Calculated properties

Task: estimate the HISS result for the (110) surface of Y4AgIn (P4/mmm) (7.5 Å film).
Answer: density of states within about 0.2 eV of the Fermi energy 0.743 states/eV per atom

Task: estimate the MS1 result for a film, in (010) orientation, of NiIrCr (approximately 8 Å thick, indexed in the ordered unit cell, with V on the outermost Cr sites).
Answer: density of states within about 0.2 eV of the Fermi energy 0.954 states/eV per atom

Task: estimate the DFT-r2SCAN result for InZr2(100) surface (C2/m) (11.5 Å slab).
Answer: density of states within about 0.2 eV of the Fermi energy 0.828 states/eV per atom

Q: What does DFT-PBEsol give for Y2LaMg5(100) surface (I4/mmm) (5.3 Å slab)?
A: The density of states within about 0.2 eV of the Fermi energy is 1.187 states/eV per atom.

When MnFeAs (tetragonal, P4/nmm) is measured, the ordered moment is 3.6 μB (for Mn, 290 K).
Q: What does DFT (LDA) give for MnFeAs (P-62m)?
A: The density of states within about 0.2 eV of the Fermi energy is 0.761 states/eV per atom, the degree of spin polarisation around E_F is -63.02 % and the max. atomic spin moment m_s is 2.883 μ_B.

Q: What does r²SCAN+D3(BJ) give for TaZrHfS6 (P312)?
A: The density of states within about 0.2 eV of the Fermi energy is 0.397 states/eV per atom.

Task: estimate the vdW-DF2 result for a film, in (0001) orientation, of SnGa2Mn2 (approximately 15 Å thick, indexed in the ordered unit cell, with Pb on the outermost Ga sites).
Answer: density of states within about 0.2 eV of the Fermi energy 0.773 states/eV per atom, degree of spin polarisation around E_F -12.23 % and max. atomic spin moment m_s 2.456 μ_B

Task: estimate the GAM result for Rh3Ru(0001) surface (P6_3/mmc) (6.5 Å slab) (remark: doubtful).
Answer: density of states within about 0.2 eV of the Fermi energy 2.139 states/eV per atom

Q: What does HISS give for GaCuPdIr(110) surface (F-43m) (6.3 Å slab)?
A: The density of states within about 0.2 eV of the Fermi energy is 0.419 states/eV per atom.

Task: estimate the DFT-PBEsol result for SnGa2Pt7 (I4/mmm).
Answer: density of states within about 0.2 eV of the Fermi energy 0.325 states/eV per atom, G_H 61.81 GPa, aggregate Young's modulus Y (VRH) 168.7 GPa, elastic tensor component C11 277.8 GPa, elastic tensor component C12 171.0 GPa and elastic tensor component C13 175.8 GPa

Task: estimate the r²SCAN+rVV10 result for the (0001) surface of Mg3Zr4 (P63/m) (5.0 Å film).
Answer: density of states within about 0.2 eV of the Fermi energy 1.127 states/eV per atom

Task: estimate the DFT-PBEsol result for Sn6Au3Pd(11-20) surface (P3m1) (9.0 Å slab) (remark: doubtful).
Answer: density of states within about 0.2 eV of the Fermi energy 0.344 states/eV per atom